clean Cu(111) vs. amorphous Al2O3 with 7.2 OH/nm², initial uptake of trimethylaluminium with no inhibitor, precursor at 10 Pa | transition-state theory on rev-vdW-DF2//r2SCAN+rVV10 (no better than guessing on published processes) (remark: this method missed its lab check on sticking probabilities; first steps on ideal surfaces, not a film's selectivity; one patch of a glass that a learned potential made; the limits are for a further step that takes 1 s or no time; the slab has a lower form; this approach missed its lab check on selectivity; uptake on Cu(111) may be too high) | lower limit of the common logarithm of the Cu(111)-to-Al2O3 uptake-rate ratio at 150 °C: -7.6 | lower limit of the common logarithm of the Cu(111)-to-Al2O3 uptake-rate ratio at 250 °C: -7.1 | lower limit of the common logarithm of the Cu(111)-to-Al2O3 uptake-rate ratio at 350 °C: -6.6 | upper limit of log10 of the uptake rate on Cu(111) over that on Al2O3 at 150 °C: 0.0 | upper limit of log10 of the uptake rate on Cu(111) over that on Al2O3 at 250 °C: -0.1 | upper limit of log10 of the uptake rate on Cu(111) over that on Al2O3 at 350 °C: -0.5